Calculations on Cu2Ni9Zn (P4/mmm) with r²SCAN yield a formation energy of 0.00 eV per atom.